Simulation summary

Q: What does r2SCAN give for the N-for-O substitution in the near-interface region of an a-Al₂O₃/bixbyite In₂O₃(001) stack (at a depth of 7.2 Å from interface 1 in bixbyite In₂O₃) (remark: one site in one model; the same calculation in HSE06 missed its lab check)?
A: The transition level above valence band of bixbyite In2O3 (+2/0) is 0.73 eV and the transition level above valence band of bixbyite In2O3 (0/-1) is 1.29 eV.